DFT results

At the r²SCAN+rVV10 level, Pd(001) on a bixbyite-type In2O3(110) substrate shows an interface spacing of 2.03 angstrom.
At the r²SCAN+rVV10 level, tetragonal Ba2SnO4(001)/xenotime TbPO4(110) shows an interface separation energy of 0.625 J/m2, a minimum atom–atom distance between film and substrate of 2.24 angstrom and an interface dipole (ID) of -2.59 eV.
At the r²SCAN+rVV10 with HSE06 band edges level, the rhombohedral RbLuO2(10-11)/tetragonal AgAlSe2(110) heterojunction shows a valence-band edge of the film above that of the substrate of -1.13 eV and a conduction-band edge of the film above that of the substrate of 1.73 eV.
According to r²SCAN with hybrid band edges, the amorphous Y0.6Ge0.4O1.7/4H-SiC interface (remark: a learned potential made the glass) has a valence-edge offset (barrier for holes from the semiconductor into the insulator) of 2.20 eV.
According to r²SCAN+rVV10, P63/mmc Ti(0001) on R-3c GaF3(10-11) (remark: this method failed a lab check: work of separation) has an interface separation energy of 3.47 J/m2.
At the r²SCAN+rVV10 level, hexagonal Be(0001)/fcc Cu(100), fit 3 shows an interface separation energy of 3.47 J/m2, a minimum atom–atom distance between film and substrate of 2.15 angstrom and a CPD of 0.842 eV.
At the r²SCAN+rVV10 with HSE06 band edges level, Pnma TiSi(110) on I-42d AgAlTe2(110) (remark: this method failed a lab check: a barrier's change between two metals on one substrate) shows a Schottky barrier to the conduction band of 1.03 eV and a Schottky barrier to the valence band of 0.930 eV.
At the HSE06 with r²SCAN's spin-orbit shift level, MoSe2 on Mo0.75W0.25Te2 shows a calculated band gap of the bottom layer of 1.33 eV and a calculated band gap of the top layer of 1.79 eV.
According to r²SCAN+rVV10, rhombohedral Sb2Te3(0001)/cubic Si(111), fit 2 has a minimum atom–atom distance between film and substrate of 2.58 angstrom.
At the r²SCAN+rVV10 with HSE06 band edges level, the trigonal Si3N4(10-10)/cubic GaAs(110) heterojunction shows a valence-band edge of the film above that of the substrate of -1.75 eV and a conduction-band edge of the film above that of the substrate of 3.08 eV.
According to r²SCAN+rVV10 with HSE06 band edges, R-3m NaTlO2(10-14) on Pnnm RuSb2(101) has a valence-band edge of the film above that of the substrate of -2.03 eV and a conduction-band edge of the film above that of the substrate of -0.726 eV.
At the HSE06+SOC level, Si/Si0.6875Ge0.1875Sn0.125 on Si0.25Ge0.75(001) shows a conduction-band edge of the second layer above that of the first layer of 0.435 eV, a valence-band edge of the first layer above that of the second layer of -0.248 eV, a calculated band gap of the first layer of 0.627 eV and a calculated band gap of the second layer of 0.815 eV.
At the r²SCAN+rVV10 level, Ir(001) on LaOBr(001) (matlockite structure) shows an interface spacing of 2.45 angstrom.
According to r²SCAN+rVV10, Ru(0001) on Ca-ended CaSnO3(010) (orthorhombic perovskite structure) (remark: this method failed a lab check: a work of adhesion's change between two substrates) has a work of interfacial separation per unit area of 1.21 J/m2, a metal–substrate work of adhesion W_a (not exceeding 2σ_metal) of 1.21 J/m2 and a wetting angle θ of 129 deg.
At the r²SCAN+rVV10 with HSE06 band edges level, the triclinic HfZrO4(001) [baddeleyite (001)]/orthorhombic AlGaN2(100) [wurtzite (11-20)] heterojunction shows a valence-band edge of the film above that of the substrate of -1.08 eV and a conduction-band edge of the film above that of the substrate of -0.102 eV.
At the r²SCAN+rVV10 level, cubic YSe(100)/rhombohedral RbTmO2(0001) shows a minimum atom–atom distance between film and substrate of 3.74 angstrom and an interface dipole (ID) of 1.27 eV.
According to HSE06+SOC, the ZnCdSe (Zn content 68.75%)–Zn0.5625Mg0.4375S0.0625Se0.6875Te0.25 heterointerface (substrate: Zn0.875Cd0.125Se(001)) has a conduction-band edge of the second layer above that of the first layer of 0.544 eV, a valence-band edge of the first layer above that of the second layer of -0.0977 eV, a calculated band gap of the first layer of 1.90 eV and a calculated band gap of the second layer of 2.35 eV.
At the r²SCAN+rVV10 level, body-centered tetragonal In(110)/hexagonal VP(10-10), fit 2 shows an interface separation energy of 1.31 J/m2, a minimum atom–atom distance between film and substrate of 2.59 angstrom and a CPD of -0.734 eV.
According to r²SCAN+rVV10, Ag(111) on Ti-ended Ti2SC(0001) (211 MAX structure) has a work of interfacial separation per unit area of 3.26 J/m2, a metal–substrate work of adhesion W_a (not exceeding 2σ_metal) of 2.48 J/m2, a wetting angle θ of 0 deg and an interface spacing of 2.46 angstrom.
At the r²SCAN+rVV10 level, CdGa4As4S (R3m) shows a r2SCAN+rVV10 work of adhesion W_ad with Mg(0001) of 0.98 J/m2, an interfacial energy γ with the magnesium (0001) surface calculated using r2SCAN+rVV10 of 0.51 J/m2 and a r2SCAN+rVV10 wetting ratio with Mg(0001) of 0.695.
At the r²SCAN+rVV10 level, rock-salt HoAs(100)/tetragonal ZnGeAs2(100) (remark: this method failed a lab check: work of separation) shows an interface separation energy of 1.13 J/m2.
According to r²SCAN+rVV10 with HSE06 band edges, the bcc Nb(100)/chalcopyrite MgGeP2(110) interface (remark: this method failed a lab check: a barrier's change between two metals on one substrate) has a Schottky barrier to the conduction band of 0.963 eV and a Schottky barrier to the valence band of 1.12 eV.
According to r²SCAN with HSE06 band edges, CdW/amorphous ZrO2 (remark: a learned potential made the glass; doubtful) has a Schottky barrier to the valence band of 3.95 eV.
At the r²SCAN+rVV10 level, cubic FeS2(100)/kesterite Cu2ZnSnS4(100) shows an interface separation energy of 0.941 J/m2, a minimum atom–atom distance between film and substrate of 2.16 angstrom and an interface dipole (ID) of -0.178 eV.
According to r²SCAN+rVV10, Fddd Ag2SeO4(001) on P63/mmc InGaO3(0001) has an interface separation energy of 0.762 J/m2, a minimum atom–atom distance between film and substrate of 1.98 angstrom and an interface dipole (ID) of -0.273 eV.
According to r²SCAN+rVV10, cubic AuZn(110)/fcc Cu(111), fit 3 has an interface separation energy of 2.89 J/m2, a minimum atom–atom distance between film and substrate of 2.47 angstrom and a CPD of -0.0420 eV.
At the r²SCAN+rVV10 level, fcc Cu(100)/tetragonal AlGaAs2(001) [zincblende (100)] (remark: this method failed a lab check: work of separation) shows an interface separation energy of 1.68 J/m2.
According to r²SCAN+rVV10, cubic MgRh2O4(110)/zinc-blende ZnTe(110) has an interface separation energy of 1.57 J/m2, a minimum atom–atom distance between film and substrate of 1.95 angstrom and an interface dipole (ID) of -0.262 eV.
At the r²SCAN+rVV10 level, hexagonal WN(0001)/γ′-Cu3Al(001) shows an interface separation energy of 4.80 J/m2, a minimum atom–atom distance between film and substrate of 2.41 angstrom and a CPD of 0.681 eV.
At the r²SCAN+rVV10 with HSE06 band edges level, Im-3m Nb(111) on Pnma BaCu2S2(001) (remark: this method failed a lab check: a barrier's change between two metals on one substrate) shows a Schottky barrier to the conduction band of 1.35 eV and a Schottky barrier to the valence band of 0.678 eV.
At the r²SCAN+rVV10 with HSE06 band edges level, the orthorhombic GeS(100)/tetragonal LuPO4(100) heterojunction shows a valence-band edge of the film above that of the substrate of 3.82 eV and a conduction-band edge of the film above that of the substrate of -2.78 eV.
At the r²SCAN+rVV10 level, hexagonal MoTe2(0001)/cubic InP(100) shows an interface separation energy of 0.334 J/m2, a minimum atom–atom distance between film and substrate of 3.19 angstrom and an interface dipole (ID) of -0.344 eV.